[r2SCAN+rVV10] Cs5Y9CuAs3Se12 (P321, No. 150): ΔE_f = -1.90 eV/atom